Simulation summary

* orthorhombic thallium silver telluride TlAgTe [No. 62], point defect Pb_Tl, in the growth that favours it most: r2SCAN+rVV10 with HSE06 band edges formation energy with Fermi level in mid gap 0.69 eV
* cubic cadmium zinc selenide CdZn7Se8 [No. 216], point defect Se_Zn, site 24g at 0.0 0.25 0.25: r2SCAN with HSE06 band edges (remark: further charges may be stable) transition level above valence band (+2/+1) 0.13 eV, transition level below conduction band (+2/+1) 2.09 eV, transition level above valence band (+1/0) 0.58 eV, transition level below conduction band (+1/0) 1.64 eV, transition level above valence band (0/-2) 1.74 eV, transition level below conduction band (0/-2) 0.47 eV
* triclinic C12H12CdCl2N2O2 [No. 2], point defect V_N, in equilibrium with the phases into which the crystal would decompose: r2SCAN+rVV10 with HSE06 band edges formation energy with Fermi level in mid gap 1.08 eV
* Cu2HfTe3 [C2/m], Cr on Hf's site, in the growth that favours it most: r2SCAN with HSE06 band edges (remark: further charges may be stable) formation energy with Fermi level in mid gap 0.36 eV